Computed values

diamond cubic Si, substitutional manganese dopant, defect charge +1, spin magnetic moment 2 μ_B by HSE06 (partly with r2SCAN force constants) + T-matrix (remark: not checked against measurements; leaves out scattering by the defect's spin or reorientation; from a small supercell, whose images affect the defect strongly) → minimum resonant phonon-scattering frequency, sharp or broad, from the phase shifts δ(ω) 2.5 THz
As segregated at the Σ9 (114)[1-10] symmetric tilt grain boundary in bcc Mo, A = 0.84 nm² per solute by RPBE (remark: the same calculation in r2SCAN missed its lab check) → segregation energy at the most stable site, relative to a substitutional site in bulk Mo (negative = favorable segregation) -1.41 eV